| Compound | Space group | Functional | net magnetic moment μ [μ_B/atom] |
|---|---|---|---|
| Cs2InBi3 | No. 160 | r2SCAN+rVV10 | 0.00 |
| V3O7 | Pmmn | r2SCAN meta-GGA | 0.00 |
| KCu3S2 | C2/m | r2SCAN meta-GGA | 0.00 |
| HgSi6O12 | No. 36 | r2SCAN meta-GGA | 0.00 |
| SrMg3Be4Si8P16 | P-4 | LAK | 0.00 |
| anatase TiO2 | I41/amd | r2SCAN+rVV10 | 0.00 |
| Li2Ti4O9 | No. 165 | r2SCAN meta-GGA | 0.00 |
| Y4C5 | No. 55 | r2SCAN+rVV10 | 0.00 |